Calculations on the aqueous half-reaction [Cu(C2F3O2)(H2O)5]⁺ + e⁻ ⇌ [Cu(C2F3O2)(H2O)3] + 2 H2O (ligand, in any protonation state: trifluoroacetate) with r2SCAN-D4/SMD//B3LYP-D4 with no outer waters and a literature proton hydration energy (remark: the same calculation in ωB97M-V/SMD missed its lab check; the method's mean absolute error on like measurements is 0.26 V) yield a standard electrode potential relative to the standard hydrogen electrode (SHE) of 0.13 V.
With PBE0-D3(BJ)/SMD//B3LYP-D4 with no outer waters and a literature proton hydration energy, we obtain for the aqueous half-reaction [RuF(H2O)5]³⁺ + e⁻ ⇌ [RuF(H2O)5]²⁺ (remark: the same calculation in ωB97M-V/SMD missed its lab check; the method's mean absolute error on like measurements is 0.38 V) a standard electrode potential relative to the standard hydrogen electrode (SHE) of 2.26 V.
Calculations on the aqueous half-reaction [RuF4(H2O)2]⁻ + e⁻ ⇌ [RuF4(H2O)2]²⁻ with PBE0-D3(BJ)/SMD//B3LYP-D4 with no outer waters and a literature proton hydration energy (remark: the same calculation in ωB97M-V/SMD missed its lab check; the method's mean absolute error on like measurements is 0.38 V) yield a standard electrode potential relative to the standard hydrogen electrode (SHE) of -1.54 V.
With ωB97M-V/C-PCM//B3LYP-D4 with no outer waters and a literature proton hydration energy, we obtain for the aqueous half-reaction [Cu(C2H3N)(H2O)5]²⁺ + e⁻ ⇌ [Cu(C2H3N)(H2O)3]⁺ + 2 H2O (ligand, in any protonation state: acetonitrile) (remark: the same calculation in ωB97M-V/SMD missed its lab check) a standard electrode potential relative to the standard hydrogen electrode (SHE) of 1.14 V.
With ωB97M-V/SMD//B3LYP-D4 with no outer waters and a literature proton hydration energy, we obtain for the aqueous half-reaction [Co(C2H3O2)(H2O)5]²⁺ + e⁻ ⇌ [Co(C2H3O2)(H2O)5]⁺ (ligand, in any protonation state: acetate) (remark: this method missed its lab check; the method's mean absolute error on like measurements is 0.49 V) a standard electrode potential relative to the standard hydrogen electrode (SHE) of 2.32 V.
With PBE0-D3(BJ)/SMD//B3LYP-D4 with 12 explicit outer waters, we obtain for the aqueous half-reaction [CrO2F2(OH)]⁻ + H2O + 3 H⁺ + 3 e⁻ ⇌ [CrF2(OH)2(H2O)2]⁻ (remark: the method's mean absolute error on like measurements is 0.19 V) a standard electrode potential relative to the standard hydrogen electrode (SHE) of 1.70 V.
Calculations on the aqueous half-reaction [Ni(OH)3(H2O)3] + H⁺ + e⁻ ⇌ [Ni(OH)2(H2O)4] with ωB97M-V/SMD//B3LYP-D4 with 12 explicit outer waters (remark: the method's mean absolute error on like measurements is 0.19 V) yield a standard electrode potential relative to the standard hydrogen electrode (SHE) of 2.12 V.
With r2SCAN-D4/SMD//B3LYP-D4 with no outer waters and a literature proton hydration energy, we obtain for the aqueous half-reaction [VO(H2O)5]²⁺ + e⁻ ⇌ [V(OH)2(H2O)4]⁺ (remark: the same calculation in ωB97M-V/SMD missed its lab check; the method's mean absolute error on like measurements is 0.26 V) a standard electrode potential relative to the standard hydrogen electrode (SHE) of 0.15 V.